[r²SCAN+rVV10] Mg2Al2Se5 (magnesium aluminum selenide) [P-3m1], temperature: 300: lattice thermal conductivity in r2SCAN with dispersion forces at 300 K in the best direction = 8.4 W/(m K), mean lattice thermal conductivity with one isotope of each element at 300 K by the Boltzmann equation in r2SCAN = 6.16 W/(m K), share of the heat-carrying phonons' scattering that is by four-phonon collisions at 300 K by the Boltzmann equation in r2SCAN = 8 %, free path beyond which half of the heat is carried at 300 K by the Boltzmann equation in r2SCAN = 28.8 nm